Relaxed structures from a DFT study of Mo at the Σ3 (111)[1-10] symmetric tilt grain boundary (coherent twin) in fcc Rh

They can include metastable forms and reference structures, such as a clean host or a free molecule. Learned potentials proposed many of the starting structures, and made any amorphous part.

A bicrystal and its third vector (MoRh143), relaxed in r2SCAN:
144
Lattice="8.0623 4.6548 0 -8.0623 4.6548 0 0.0001 0 26.3327" pbc="T T T"
Rh -0.677 1.16 0.001
Rh 2.012 1.161 0.001
Rh -4.708 3.489 0.001
Rh -2.02 3.49 -0.001
Rh 0.668 3.489 0.001
Rh 3.356 3.488 -0.001
Rh -3.363 5.816 0.001
Rh -0.677 5.816 0.001
Rh 2.011 5.815 0.001
Rh 4.699 5.815 0.001
Rh -2.02 8.142 0.001
Rh 0.667 8.143 -0.001
Rh 0.668 0.385 2.197
Rh -3.364 2.712 2.197
Rh -0.676 2.712 2.197
Rh 2.01 2.712 2.197
Rh -4.71 5.038 2.203
Rh -2.02 5.04 2.2
Rh 0.67 5.038 2.203
Rh 3.354 5.04 2.197
Rh 6.042 5.043 2.203
Rh -3.363 7.367 2.2
Rh -0.677 7.367 2.2
Rh 2.012 7.367 2.197
Rh -2.02 1.935 4.384
Rh 0.667 1.936 4.387
Rh -6.051 4.264 4.384
Rh -3.363 4.264 4.384
Rh -0.677 4.264 4.384
Rh 2.01 4.264 4.384
Rh 4.699 4.263 4.384
Rh -4.707 6.591 4.384
Rh -2.02 6.591 4.39
Rh 0.666 6.591 4.384
Rh 3.355 6.591 4.387
Rh -0.677 8.917 4.384
Rh -0.676 1.156 6.585
Rh 2.014 1.162 6.585
Rh -4.704 3.489 6.585
Rh -2.02 3.474 6.563
Rh 0.664 3.489 6.585
Rh 3.343 3.494 6.563
Rh -3.362 5.816 6.587
Rh -0.679 5.816 6.587
Rh 2.008 5.817 6.585
Rh 4.698 5.811 6.585
Rh -2.02 8.14 6.587
Rh 0.679 8.149 6.563
Rh -3.363 2.712 8.782
Rh -0.678 2.712 8.782
Rh 2.012 2.713 8.782
Rh -7.395 5.037 8.782
Rh -4.712 5.037 8.78
Rh -2.021 5.05 8.793
Rh 0.671 5.037 8.78
Rh 3.354 5.037 8.782
Rh 6.042 5.043 8.78
Rh -3.355 7.361 8.793
Rh -0.686 7.361 8.793
Rh 2.01 7.367 8.782
Rh -2.021 1.935 10.967
Rh 0.667 1.935 10.97
Rh 4.709 4.243 10.968
Rh -6.052 4.263 10.967
Rh -3.352 4.283 10.968
Rh -0.689 4.283 10.968
Rh 2.011 4.263 10.967
Rh -4.685 6.591 10.968
Mo -2.021 6.59 10.997
Rh 0.644 6.591 10.968
Rh 3.354 6.59 10.97
Rh -0.688 8.897 10.968
Rh -0.676 1.161 13.166
Rh 2.009 1.16 13.166
Rh -4.709 3.486 13.166
Rh -2.021 3.482 13.172
Rh 0.667 3.486 13.166
Rh 3.35 3.489 13.172
Rh 6.042 3.497 13.159
Rh -3.374 5.809 13.159
Rh -0.668 5.809 13.159
Rh 2.012 5.814 13.166
Rh 4.697 5.816 13.166
Rh 0.671 8.144 13.172
Rh -2.02 1.931 15.371
Rh 0.667 1.936 15.369
Rh 3.354 1.941 15.371
Rh -6.048 4.265 15.371
Rh -3.36 4.26 15.371
Rh -0.681 4.26 15.371
Rh 2.007 4.265 15.371
Rh 4.693 4.26 15.371
Rh -2.02 6.59 15.366
Rh 0.667 6.596 15.371
Rh 3.354 6.59 15.369
Rh -0.672 8.915 15.371
Rh -3.364 2.709 17.557
Rh -0.677 2.709 17.557
Rh 2.009 2.713 17.557
Rh -7.393 5.04 17.557
Rh -4.706 5.04 17.555
Rh -2.02 5.039 17.554
Rh 0.665 5.04 17.555
Rh 3.353 5.04 17.557
Rh 6.042 5.037 17.555
Rh -3.364 7.366 17.554
Rh -0.677 7.366 17.554
Rh 2.012 7.367 17.557
Rh -0.677 1.16 19.751
Rh -4.708 3.488 19.751
Rh -2.02 3.487 19.752
Rh 0.668 3.488 19.751
Rh 3.355 3.488 19.752
Rh 6.042 3.488 19.751
Rh -6.052 5.814 19.751
Rh -3.364 5.815 19.751
Rh -0.677 5.815 19.751
Rh 2.011 5.815 19.751
Rh 4.699 5.815 19.751
Rh 0.667 8.142 19.752
Rh -2.02 1.936 21.948
Rh 0.667 1.936 21.948
Rh 3.355 1.937 21.948
Rh -6.051 4.264 21.948
Rh -3.363 4.264 21.948
Rh -0.677 4.264 21.948
Rh 2.011 4.264 21.948
Rh 4.698 4.263 21.948
Rh -2.02 6.591 21.947
Rh 0.667 6.591 21.948
Rh 3.355 6.591 21.947
Rh -0.676 8.918 21.948
Rh 0.667 0.385 24.134
Rh -3.364 2.712 24.134
Rh -0.676 2.712 24.134
Rh 2.011 2.712 24.134
Rh -4.708 5.04 24.133
Rh -2.02 5.04 24.134
Rh 0.668 5.04 24.133
Rh 3.355 5.04 24.134
Rh 6.042 5.04 24.133
Rh -3.363 7.367 24.134
Rh -0.677 7.367 24.134
Rh 2.011 7.367 24.134

A bicrystal and its third vector (MoRh59), relaxed in r2SCAN:
60
Lattice="4.0312 2.3274 0.0001 -5.3749 4.6548 -0.0002 0.0006 -0.0002 26.3486" pbc="T T T"
Rh -0.669 1.165 0.001
Rh 2.017 1.165 -0.002
Rh -2.014 3.494 -0.001
Rh 0.675 3.492 -0.001
Rh -0.67 5.821 0.001
Rh 0.672 0.389 2.202
Rh -0.67 2.717 2.196
Rh 2.017 2.718 2.202
Rh -2.013 5.044 2.202
Rh 0.673 5.045 2.196
Rh -2.015 1.94 4.383
Rh 0.672 1.94 4.383
Rh 3.36 1.941 4.389
Rh -3.359 4.268 4.384
Rh -0.672 4.269 4.383
Rh -0.668 1.164 6.59
Rh 2.027 1.171 6.571
Rh -2.018 3.478 6.568
Rh 0.659 3.497 6.568
Rh -0.671 5.823 6.59
Rh 0.66 0.382 8.796
Rh -0.67 2.721 8.782
Rh 2.023 2.714 8.804
Rh 0.677 5.043 8.782
Rh -2.013 5.05 8.804
Rh -2.019 1.941 10.975
Rh 0.685 1.915 10.974
Mo 3.358 1.939 11.004
Rh -3.374 4.291 10.974
Rh -0.673 4.265 10.975
Rh -0.679 1.176 13.16
Rh 2.003 1.157 13.171
Rh -2.02 3.488 13.181
Rh 0.666 3.49 13.181
Rh -0.666 5.808 13.16
Rh -2.025 1.935 15.386
Rh 0.675 1.94 15.384
Rh 3.36 1.94 15.376
Rh -3.358 4.269 15.384
Rh -0.681 4.262 15.386
Rh 0.671 0.388 17.566
Rh -0.675 2.713 17.572
Rh 2.016 2.714 17.569
Rh -2.016 5.044 17.569
Rh 0.668 5.041 17.572
Rh -0.673 1.164 19.764
Rh 2.014 1.163 19.765
Rh -2.016 3.491 19.765
Rh 0.671 3.491 19.766
Rh -0.672 5.818 19.764
Rh -2.015 1.938 21.962
Rh 0.673 1.94 21.961
Rh 3.36 1.94 21.961
Rh -3.358 4.267 21.961
Rh -0.673 4.268 21.962
Rh 0.673 0.388 24.148
Rh -0.669 2.716 24.147
Rh 2.018 2.717 24.148
Rh -2.013 5.043 24.148
Rh 0.674 5.044 24.147

A bicrystal and its third vector (MoRh35), relaxed in r2SCAN:
36
Lattice="4.0312 2.3274 0.0002 -4.0312 2.3274 -0.0001 0.001 0.0003 26.3513" pbc="T T T"
Rh -0.675 1.162 -0.001
Rh 2.012 1.164 0
Rh 0.67 3.49 -0.001
Rh -3.358 2.713 2.199
Rh -0.678 2.713 2.199
Rh 2.013 2.719 2.199
Rh -2.018 1.941 4.388
Rh 0.669 1.94 4.379
Rh 3.357 1.94 4.379
Rh -0.682 1.169 6.574
Rh -2.018 3.483 6.574
Rh 0.678 3.497 6.574
Rh -3.35 2.709 8.802
Rh -0.686 2.709 8.801
Rh 2.013 2.729 8.801
Mo -2.019 1.94 11.006
Rh 0.669 1.939 10.977
Rh 3.356 1.939 10.977
Rh -0.667 1.158 13.17
Rh 2.012 1.173 13.17
Rh 0.66 3.486 13.17
Rh -2.018 1.94 15.383
Rh 0.669 1.939 15.388
Rh 3.356 1.94 15.388
Rh 0.671 0.388 17.574
Rh -0.675 2.716 17.574
Rh 2.014 2.717 17.573
Rh -0.674 1.165 19.768
Rh 2.014 1.165 19.768
Rh 0.671 3.492 19.768
Rh -2.017 1.941 21.965
Rh 0.67 1.941 21.964
Rh 3.358 1.94 21.965
Rh 0.671 0.389 24.15
Rh -0.673 2.716 24.151
Rh 2.015 2.716 24.15
